DD-PBE0 on HSE06 geometries run on tetragonal germania, Mn-on-Ge substitution (Mn_Ge), charge 0, spin 3/2, about D2h symmetry, nucleus: Mn with 6 O at 1.88 to 1.91 Å, part of the defect and with the most spin (remark: transition-metal guests' couplings missed their lab check; the orbital term is left out, and may be large) finished: ⁵⁵Mn Fermi contact parameter = -125 MHz, A_aniso(⁵⁵Mn) (A∥ = A_iso + 2A_aniso) = 5.38 MHz
r2SCAN on HSE06 geometries run on disilicon dinitride oxide (Cmc2_1), Mn-on-Si substitution (Mn_Si), charge +1, spin 1, about C1 symmetry, nucleus: Mn with 1 O at 1.68 Å and 3 N at 1.75 to 1.76 Å, part of the defect and with the most spin (remark: transition-metal guests' couplings missed their lab check; the orbital term is left out, and may be large) finished: ⁵⁵Mn Fermi contact parameter = -71.2 MHz, A_aniso(⁵⁵Mn) (A∥ = A_iso + 2A_aniso) = -25.7 MHz
DD-PBE0 on HSE06 geometries run on tetragonal SrTiO3 (I4/mcm), Mn on Ti's site, charge -2, spin 5/2, about Ci symmetry, nucleus: Mn with 6 O at 2.08 to 2.09 Å, part of the defect and with the most spin (remark: transition-metal guests' couplings missed their lab check; some of the distortion may be the host's own; the orbital term is left out, and may be large) finished: ⁵⁵Mn Fermi contact parameter = -150 MHz, A_aniso(⁵⁵Mn) (A∥ = A_iso + 2A_aniso) = 0.36 MHz